First-principles data

compound, system, method, remark, oxygen-17 quadrupolar coupling C_Q [MHz]
"InGaZnO4 (amorphous, low density, 4.75 g/cm³)", "O atom (bonded to 1 In, 1 Ga and 1 Zn at 1.82 to 2.11 Å), defect-free, quenched sample 2", r2SCAN with semicore states, such values missed their lab check; a learned potential made the glass, 5.55